First-principles data

Ge6Mg5O24Zn7 (P1, triclinic) was studied in PBEsol+D3(BJ), where its calculated band gap equals 2.64 eV. Within HSE06, a (10-10)-oriented Al3Sc2Zn surface (P6_3/mmc, hexagonal) (9.2 Å film) is found to have a calculated band gap of 0.00 eV. a (100)-oriented IrNb4Ti4 surface (I4/mmm, tetragonal) (9.6 Å film) was studied in HSE06, where its calculated band gap equals 0.00 eV. Within HISS, the (10-11) surface of CuGaSn (R-3m) (11.0 Å film) is found to have a calculated band gap of 0.00 eV.